DFT results

Calculations on W3O8 (Cmmm, orthorhombic) with r2SCAN+U yield a volume of 11.5 Å³ per atom.